Crystal	Space group	Functional	Result
VRuRhZn	F$\bar{4}$3m, No. 216	DFT (r2SCAN)	mean Bader charge (V) 1.24 e; mean Bader charge (Ru) -0.69 e; mean Bader charge (Rh) -0.85 e; mean Bader charge (Zn) 0.29 e
CaTaAs$_2$	R$\bar{3}$m, No. 166	DFT (r2SCAN)	mean interband ε2 from 800 to 2500 nm 17
Ti$_2$RuAl	P4/mmm, No. 123	DFT (r2SCAN)	net magnetic moment 0.00 μB per atom
LiC$_3$O$_3$N$_3$H$_3$Cl	R3m, No. 160	r2SCAN+rVV10	mean Bader basin volume (Li) 3.2 Å³; mean Bader basin volume (C) 4.0 Å³; mean Bader basin volume (O) 19.7 Å³; mean Bader basin volume (N) 13.8 Å³; mean Bader basin volume (H) 2.5 Å³; mean Bader basin volume (Cl) 34.3 Å³